Computed values

With ωB97M-V/SMD//B3LYP-D4 with no outer waters, we obtain for the aqueous [Ni(H2PO4)2(H2O)4] complex (octahedral, triplet, ligand bound by 2 phosphoryl O, protonated at phosphoryl O ×4; ligand, in any protonation state: phosphate) a lowest Wiberg bond order from Ni to the ligand's phosphoryl O of 0.17, a highest Wiberg bond order from Ni to the ligand's phosphoryl O of 0.18, a lowest Ni–H2O bond order (Wiberg) of 0.16 and a maximum Ni–OH₂ Wiberg bond index of 0.17.